RuCl4* dissociation to RuCl3* + Cl* on Cl/Ru(0001) with an initial coverage of 5.9 Cl atoms/nm², slab area 1.02 × 10⁻¹⁴ cm² per cell / RPBE//rev-vdW-DF2 (remark: an adsorbed state may be short-lived; the barrier may be too high, as the path starts above the reactants' lowest state; only an estimate, as no saddle converged) / forward barrier E$_{a}$,fwd, referenced to the adsorbed reactant 0.73 eV
(CH3)2NNH2* dissociation to CH3N(CH2)NH2* + H* on N(CH3)2/Mo(110) with 4.5 N(CH3)2 species/nm², slab area 1.12 × 10⁻¹⁴ cm² per cell / rev-vdW-DF2 (remark: this method missed its lab check on clean surfaces' barriers; the layer rearranges into a higher form than its reference, and a lower one may exist; the barrier may be too high, as the path starts above the reactants' lowest state) / forward barrier E$_{a}$,fwd, referenced to the adsorbed reactant 0.86 eV
the reaction CH3OH* → CH3O* + H* on Rh(211) precovered with 1.7 (Cp) per nm², 1.78 nm² cell / r2SCAN+rVV10//rev-vdW-DF2 (remark: the same calculation in rev-vdW-DF2 missed its lab check on clean surfaces' barriers; the search may have missed a lower arrangement of the layer; the slab's lower magnetic state isn't used) / forward barrier E$_{a}$,fwd, referenced to the adsorbed reactant 0.57 eV / reverse activation barrier from the separately adsorbed products 1.29 eV
H loss from cyclo[CCCH$_{2}$CH$_{2}$CHCHCH$_{2}$CH$_{2}$]* to the surface, giving cyclo[CCCH$_{2}$CH$_{2}$CCHCH$_{2}$CH$_{2}$]* + H*, on Ir(100) / optB88-vdW//rev-vdW-DF2 (remark: the same calculation in rev-vdW-DF2 missed its lab check) / forward barrier E$_{a}$,fwd, referenced to the adsorbed reactant 0.26 eV
reaction AlH(CH3)2* → Al(CH3)2* + H* on Al-terminated θ-CuAl2(001) precovered with 1.1 iPr-amd per nm², 1.83 nm² cell, iPr-amd: N,N'-diisopropylacetamidinate / RPBE//rev-vdW-DF2 / forward barrier E$_{a}$,fwd, referenced to the adsorbed reactant 0.41 eV / reverse activation barrier from the separately adsorbed products 0.15 eV / transition-state energy referenced to the vapour-phase reactant -0.14 eV